First-principles data

When the (100) surface of UCuSb2 [P4/nmm, No. 129] (t_film = 4.3 Å) is calculated with rMS-RPBEl, the net moment is 0.53 μB per atom.

When the (10-10) surface of IrCo4Pt [P-3m1, No. 164] (t_film = 4.5 Å) is calculated with r²SCAN, the net moment is 1.51 μB per atom.

When CrMnSe4 [P2/m] is calculated with r2SCAN+rVV10, the net moment is 0.89 μB per atom.

We ran HSE06 on BaCoSi [P4/nmm] and found that its net moment is 0.08 μB per atom.

We ran r²SCAN on the (11-20) surface of Mn4ZnGaC2 [P-6m2, No. 187] (t_film = 4.3 Å) and found that its net moment is 1.48 μB per atom.

We ran HSE06 on a (0001) film of TaNi3 (~13 Å thick, outermost Ni replaced by Fe) and found that its net moment is 0.48 μB per atom.

We ran BEEF-vdW on the (100) surface of Mg3MnO4 [I4/mmm, No. 139] (t_film = 4.3 Å) (remark: not the ground state) and found that its net moment is 0.62 μB per atom.

When MnFe8Pd3 [Pmmm, No. 47] is calculated with HSE06, the net moment is 2.48 μB per atom.

When NbW2CrN2 [P4mm, No. 99] is calculated with r²SCAN, the net moment is 0.32 μB per atom.

When PrRu2P2 [I4/mmm, No. 139] is calculated with r²SCAN, the net moment is 0.46 μB per atom.

We ran r²SCAN on Ru2Ni3Cu2 [R3m, No. 160] (remark: doubtful) and found that its net moment is 0.31 μB per atom.

We ran optB88-vdW on the (11-20) surface of Ir3Co [P-6m2] (6.7 Å film) and found that its net moment is 0.45 μB per atom.